First-principles data

crystal  symmetry  theory  calculated smallest vertical gap minus fundamental gap at the TASK level [eV]
orthorhombic GeSiO4  Cmmm  TASK  0.00